Computed values

r²SCAN predicts that K4CdAsP (space group Cm, No. 8) has a formation energy of -0.5 eV/atom. r2SCAN+rVV10 gives BeSn2N2 (space group P21, No. 4) an average volume per atom of 15 A^3/atom. r²SCAN gives CaCo3O6 (space group Cmcm, No. 63) (remark: the magnetic order is undecided) a maximum atomic magnetic moment μ_max of 0.25 μ_B, a saturation magnetic polarisation Js of 0.00 T, a Fermi-level spin polarization magnitude of 0.00 % and a lowest energy among non-FM spin configurations, referenced to FM of -1 meV per magnetic atom. r2SCAN+rVV10 gives rock-salt BaS (space group Fm-3m) a modulus of rigidity (G) of 27 GPa and a Young's modulus of elasticity of 67 GPa. r²SCAN predicts that the ScZrTa4C4(10-17) surface (space group R-3m, No. 166) has a WF of 3.8 eV. optB88-vdW gives Ti2CrCoAs2 (space group P21/m, No. 11) a maximum atomic magnetic moment μ_max of 1.26 μ_B, a saturation magnetic polarisation Js of 0.00 T, a Fermi-level spin polarization magnitude of 0.00 % and a lowest energy among non-FM spin configurations, referenced to FM of -42 meV per magnetic atom. r2SCAN+rVV10 gives NiAuO2(NO3) (space group Cmme, No. 67) a total magnetic moment per atom of 0.0 μB per atom. r²SCAN gives SrY3Cu4O8 (space group R-3m, No. 166) a density ρ of 4.79 g/cc, a signed distance to the hull of all other phases (positive above) of 67 meV per atom, an energy of cohesion of 5.66 eV/atom and a DOS(EF) of 0.76 per eV per atom.